Calculated properties

Compound	Space group	Case	Method	off-site displacement of Cl relative to the nearest Al site of the defect-free lattice [Å]
cubic Al3Li	Pm-3m	Cl at a vacancy of Al near Al on Li's site	r²SCAN	0.75